[a mean-field microkinetic model on RPBE//rev-vdW-DF2 (worse than guessing on published processes)] thermal ALD of molybdenum films on Mo(321) from MoO₂Br₂, with B₂H₆ as the second reactant, doses: 10 Pa for 2 s then 100 Pa for 10 s, with 5 s purges (remark: this model missed its lab check; every site acts as a step edge in the model; saturation is unsure, as dense layers rebuild the surface; no growth of Mo, with solid MoB2 favoured; that may be false, as this functional puts deposition too far uphill): net number of Mo atoms deposited per unit area per cycle at 100 °C = 0.00 atoms/nm²